Calculated properties

At the PBEsol on HSE06 geometries level, Os on Si's site in 4H-SiC (P63mc) (4H polytype, charge -1, spin 1/2, on the hexagonal site of Si, about Cs symmetry, nucleus: C with 4 Si at 1.88 to 1.90 Å, 4.77 Å from the atom with the most spin, mean of 2 alike) shows an isotropic HFCC for ¹³C of 26.8 MHz, a dipolar ¹³C hyperfine coupling constant T (A∥ = a_iso + 2T) of 1.19 MHz and a Voronoi atomic spin population ρ of 0.016 electrons.
According to DFT-HSE06, a complex of a substitutional germanium impurity and a substitutional beryllium impurity (Ge_C–Be_C) in cubic diamond (C) (charge -1, spin 1/2, about C3v symmetry, nucleus: C with 3 C at 1.51 to 1.53 Å and 1 Be at 1.61 Å, 2.52 Å from the atom with the most spin, mean of 3 alike) has an isotropic HFCC for ¹³C of 21.4 MHz, a dipolar ¹³C hyperfine coupling constant T (A∥ = a_iso + 2T) of 8.10 MHz, a Voronoi atomic spin population ρ of 0.065 electrons, a s-orbital spin population in the atom's PAW sphere of 0.004 electrons and a PAW-sphere p spin population of the atom of 0.039 electrons.